Computed values

the Pd(100) surface carrying 0.8 adsorbed chlorine atoms per nm², with no termination before adsorption (A = 1.21 nm² per surface cell) was studied in r2SCAN+rVV10 (remark: its electronic state is in doubt; r2SCAN+rVV10's magnetism here may be an artefact), where its initial mean Bader charge of surface Pd later bonded to 1 added Cl equals -0.03 e, its mean Bader charge of surface Pd bonded to 1 added Cl, after modification equals 0.07 e, its starting mean length of the surviving Pd–Pd back bonds at surface Pd to which 1 added Cl will be bonded equals 2.745 Å and its average backbond length to Pd after the modification for surface Pd bound to 1 of the added Cl (intact backbonds only) equals 2.769 Å.